[r2SCAN on HSE06 geometries] alpha-Al2O3 (R-3c), Ca on Al's site, charge +2, spin 3/2, about C3 symmetry, nucleus: Al with 6 O at 1.80 to 2.04 Å, 2.0 Å from the atom with the most spin, mean of 3 alike (remark: the ground state is unsure; the isotropic part lacks core polarization): ²⁷Al isotropic hyperfine coupling constant = -4.58 MHz, b(²⁷Al) = (A∥ − A_iso)/2 = -0.21 MHz